DFT results

Formula & Symmetry & Functional & Result \\
\hline
Ni₂S₃Te & P2₁, monoclinic & r²SCAN+rVV10, quasi-harmonic to first order & mean linear thermal expansion from 300 to 1000 K by r2SCAN 11.7 10⁻⁶/K; thermal pressure coefficient at 300 K by r2SCAN 2.69 MPa/K; mean Grüneisen parameter at 300 K by r2SCAN 1.21; mean linear thermal expansion at 300 K by r2SCAN with dispersion forces 11.4 10⁻⁶/K \\
As₂Bi₄Se₃ & P3̄m1, trigonal & r²SCAN+rVV10, quasi-harmonic to first order & mean linear thermal expansion from 300 to 1000 K by r2SCAN 16.8 10⁻⁶/K; thermal pressure coefficient at 300 K by r2SCAN 1.93 MPa/K; mean Grüneisen parameter at 300 K by r2SCAN 1.34; mean linear thermal expansion at 300 K by r2SCAN 16.6 10⁻⁶/K \\